DFT results

| Crystal | Case | Method | Remark | Result |
|---|---|---|---|---|
| amorphous multicomponent oxide with In, Ga and Zn cations in a mole ratio of 1:2:1 | Ga atom (neighbours O at 1.89, 1.90 and 1.93 Å; nearest metal Ga at 2.88 Å; 1.68 Å from the defect) with the most spin in its sphere at an O vacancy (charge +1; the missing O was bonded to 2 Ga and 1 Zn; nearest metals Ga at 1.7 Å, Zn at 2.0 Å, Ga at 2.6 Å, Zn at 3.4 Å and Ga at 3.5 Å) | HSE06 on r2SCAN geometries | a learned potential made the glass; this form is never the stable one in HSE06 | s-channel spin population in the atom's projector augmented-wave sphere 0.179 electrons; p contribution to the atom's net spin in its projector augmented-wave (PAW) sphere 0.134 electrons; on-site d spin population (PAW sphere) 0.003 electrons |
| amorphous In-Ga-Zn oxide (In:Ga:Zn = 2:2:1) | O atom (neighbours Zn at 1.95 Å (which has 4 O), Ga at 1.97 Å (6 O), Zn at 2.03 Å (4 O), In at 2.24 Å (6 O); 2.54 Å from the defect) at interstitial H (charge 0; as H on metal; nearest metals Zn at 2.0 Å, Zn at 2.1 Å, Ga at 2.8 Å, Zn at 2.9 Å and Ga at 3.0 Å) | r2SCAN meta-GGA | a learned potential made the glass; this form is never the stable one in HSE06 | s-channel spin population in the atom's projector augmented-wave sphere 0.004 electrons; p contribution to the atom's net spin in its projector augmented-wave (PAW) sphere 0.052 electrons |
| amorphous In-Ga-Zn oxide (In:Ga:Zn = 10:1:1) | In atom (neighbours O at 2.04, 2.08, 2.19, 2.21 and 2.23 Å; nearest metal Ga at 3.11 Å; 4.12 Å from the defect) at interstitial H (charge 0; as H on metal; nearest metals Zn at 1.7 Å, In at 2.2 Å, In at 2.8 Å, In at 3.0 Å and Ga at 3.2 Å) | LAK on r2SCAN geometries | a learned potential made the glass; the structure isn't a minimum in HSE06; this form is never the stable one in HSE06 | s-channel spin population in the atom's projector augmented-wave sphere -0.003 electrons; p contribution to the atom's net spin in its projector augmented-wave (PAW) sphere 0.000 electrons; on-site d spin population (PAW sphere) 0.004 electrons |
| amorphous InGaZnO4 (a-InGaZnO4) | Ga atom (neighbours O at 1.82, 1.84 and 1.90 Å; nearest metal In at 3.11 Å; 1.85 Å from the defect) with the most spin in its sphere at an O vacancy (charge +1; the missing O was bonded to 2 In and 1 Ga; nearest metals Ga at 1.9 Å, In at 2.1 Å, In at 3.0 Å, Ga at 3.7 Å and Ga at 3.7 Å) | r2SCAN meta-GGA | a learned potential made the glass; it may ionize in a larger cell; this form is never the stable one in HSE06 | s-channel spin population in the atom's projector augmented-wave sphere 0.103 electrons; p contribution to the atom's net spin in its projector augmented-wave (PAW) sphere 0.088 electrons; on-site d spin population (PAW sphere) 0.006 electrons |